DFT results

Compound & System & Theory & Remark & Result \\
\hline
In–O bond cleavage in In(OH)₂(H₂O)-OIn(OH)₂(H₂O) (a cluster model of In₂O₃) by HF together with H₃O⁺ in aqueous solution & reactants plus 3 explicit H2O, preformed etchant complex conc. 1 M, incoming group attaches to the metal first & ωB97M-V/SMD//B3LYP-D4 & this method missed its lab check; includes the metal's uptake of water; the metal may hold too few waters; forms with a further bridge, which can be much lower, were left out & electronic energy change from the isolated reactants to transition state 2 (2 transfers of hydrogen) -170.9 kJ/mol; ΔE_el of INT2 vs. separated reactants (scissile bond intact, new non-aqua ligand on the metal) -184.0 kJ/mol; relative electronic energy of TS3 (In-O scission, separated reactants set to zero) -176.2 kJ/mol \\
Nb-N bond breaking by aqueous HCl etchant on surface-oxidized Nb nitride (surface cluster model NbO(OH)₂-NHNbO(OH)₂) & reactants plus 3 explicit H2O, preformed etchant complex conc. 1 M, incoming group attaches to the metal first & ωB97M-V/SMD//B3LYP-D4 & this method missed its lab check; includes the metal's uptake of water; the metal may hold too few waters; forms with a further bridge, which can be much lower, were left out & electronic energy ΔE_el of the second TS (H transfer with rupture of the Nb–N bond) referenced to the infinitely separated reactants -140.0 kJ/mol \\
HF-induced rupture of the Si-O linkage in the Si(CH₂NH₂)(OH)₂-OSiH₃ cluster (a model of a low-k film or a silane monolayer) in aqueous solution & 3 extra explicit H2O, [etchant] = 1 M, associative pathway & ωB97M-V/SMD//B3LYP-D4 & this method missed its lab check & electronic energy ΔE of the second TS (rupture of the Si–O bond) measured from the separated reactants -61.3 kJ/mol; electronic energy change from the isolated reactants to the product complex -74.0 kJ/mol \\
HF₂⁻(aq) with NH₄⁺(aq) cleaving the Si-Si bond of SiF-Si at a corner of a ten-atom silicon cluster capped with H modelling a (111) surface & associative mechanism, 3 additional explicit waters, preformed etchant complex at 1 mol/L & ωB97M-V/SMD//B3LYP-D4 & this method missed its lab check; no saddle was found, so a constrained structure stands in for it & second-transition-state electronic energy ΔE measured from the isolated reactants (Si–Si bond scission) 29.2 kJ/mol \\